Calculated properties

At the binary-encounter-Bethe (BEB) theory on G0W0 levels//ωB97X-D3(BJ) level, gaseous TaCl3Br2 (name: dibromotrichlorotantalum) (remark: not checked against measurements) shows a peak electron-impact total ionization cross section (TICS) of 22.9 Å² and an electron kinetic energy at the ionisation cross-section peak (E$_{peak}$) of 66 eV.
At the PBE0-D3(BJ)/SMD//B3LYP-D4 level, Si–O bond breaking by H2O in aqueous solution for Si(CH$_2$OH)(OH)$_2$–OSiH$_3$, a cluster model of a low-k dielectric film or silane monolayer (3 further explicit waters, in pure water, associative path) (remark: this method missed its lab check) shows a Gibbs energy of activation at 25 °C taken as the largest increase from the reactants or any preceding minimum of 73.6 kJ/mol and a log10 of the Eyring rate constant per bond (s⁻¹) in pure water at 25 °C of -0.1.